Computed values

Ni(CH5N)(H2O)5²⁺ (aq) (octahedral, triplet, ligand bound by 1 amine N; ligand, in any protonation state: methylamine) was studied in ωB97M-V/SMD//B3LYP-D4 with no outer waters, where its intrinsic atomic orbital charge on Ni equals 1.39 e, its intrinsic atomic orbital charge on the methylamine ligand equals 0.15 e, its mean intrinsic atomic orbital charge per water ligand equals 0.09 e, its intrinsic atomic orbital charge on the most positive H equals 0.434 e and its spin population on Ni equals 1.76. the reaction RhCp(CO)2* → Rh(cyclo[CCHCHCHCH])(CO)2* + H* on Al/Rh-terminated RhAl(110) was studied in r2SCAN+rVV10//rev-vdW-DF2 (remark: this method puts whole depositions too far uphill), where its reaction energy (each species adsorbed separately) equals -0.18 eV. Within optB88-vdW//rev-vdW-DF2, the reaction SiH2Br2* → SiHBr2* + H* on Si-terminated NbSi2(10-12) (remark: the same calculation in rev-vdW-DF2 missed its lab check; it probably has a faster way to split) is found to have an activation barrier from the adsorbed reactant of 0.02 eV and an energy of the transition state relative to the gas-phase reactant of -0.89 eV. Within LC-ωPBE-D3(BJ)/SMD//B3LYP-D4, the oxidation of the Ge–Si bond in the SiGe cluster model Ge(SiH3)3-SiH3 by H2O2 in aqueous solution (microsolvated by 3 additional H2O, etchant at 1 M, multistep oxidative route, not the lowest identified) (remark: this method missed its lab check; ωB97M-V's barriers for Ge and SiGe are far above those from measured etch rates) is found to have a Gibbs energy barrier at 25 °C (largest rise from the reactants or any minimum reached first) of 144.9 kJ/mol. Within DD-r2SCAN, a substitutional aluminum impurity at the zinc site in ZnGaInO4 [No. 10] (ordered cation distribution, stable (not metastable) configuration for each charge state) (remark: not checked against measurements) is found to have a lowest principal value of the elastic dipole (positive if it expands the crystal) (charge +1, Fermi level at the valence band top) of -7.0 eV, a middle principal value of the elastic dipole (positive if it expands the crystal) (charge +1, Fermi level at the valence band top) of -6.2 eV and a highest principal value of the elastic dipole (positive if it expands the crystal) (charge +1, Fermi level at the valence band top) of 0.2 eV. HCHO adsorbed on IrAl(110) exposing both Al and Ir atoms was studied in rev-vdW-DF2, where its shortest bond from adsorbate C to surface Ir equals 2.14 Å, its shortest bond from adsorbate O to surface Al equals 1.85 Å, its shortest bond from adsorbate O to surface Ir equals 2.26 Å, its C-H bond length within the adsorbate equals 1.10 Å and its C-O bond length within the adsorbate equals 1.45 Å. the gas-phase reaction SiEt4 → SiHEt3 + C2H4 was studied in transition-state theory on r2SCAN-D4//PBE0-D3(BJ) (remark: not checked against measurements), where its log10 of the high-pressure rate constant in s⁻¹ (200 °C) equals -24.8, its log10 of the high-pressure rate constant in s⁻¹ (300 °C) equals -18.1 and its log10 of the high-pressure rate constant in s⁻¹ (400 °C) equals -13.3. Within r2SCAN-D4//ωB97X-D3(BJ), the gas-phase dissociative ionization e⁻ + TaH2F2 → TaH2F⁺ + F + 2 e⁻ (remark: not checked against measurements) is found to have a thermochemical threshold energy at 0 K of 14.60 eV. Within scalar-relativistic r2SCAN, a pair of neutral Au and Pb atoms in vacuum (lowest electronic state found, relative to the separated-atom limit) (remark: not checked against measurements) is found to have an interaction energy (1 Å apart) of 402.1 eV and an interaction energy (1.1 Å apart) of 258.3 eV. gaseous SiF (name: fluorosilylidyne radical) was studied in ωB97M-V//ωB97X-D3(BJ), where its adiabatic ionization energy equals 7.16 eV and its adiabatic electron affinity equals 0.74 eV. Rh on Si's site in diamond cubic Si [Fd-3m] (in its lowest form at each charge) was studied in DFT-HSE06, where its change in formation energy at a hydrostatic volume change of -1.5% (charge +1, Fermi level at the valence band top) equals -31 meV, its change in formation energy at a hydrostatic volume change of +1.5% (charge +1, Fermi level at the valence band top) equals 30 meV, its change in formation energy at -2% biaxial strain in the (001) plane in the most favourable orientation (charge +1, Fermi level at the valence band top) equals 25 meV, its change in formation energy at +2% biaxial strain in the (001) plane in the most favourable orientation (charge +1, Fermi level at the valence band top) equals 204 meV, its change in formation energy at -1% strain under uniaxial stress along [110] in the most favourable orientation (charge +1, Fermi level at the valence band top) equals 59 meV and its change in formation energy at +1% strain under uniaxial stress along [110] in the most favourable orientation (charge +1, Fermi level at the valence band top) equals 49 meV. Within optB88-vdW//rev-vdW-DF2, the reaction AlH2(Cp)* → AlH2* + (Cp)* on Al-terminated RuAl(100) (remark: this method puts whole depositions too far uphill) is found to have a reaction energy (each species adsorbed separately) of 0.17 eV.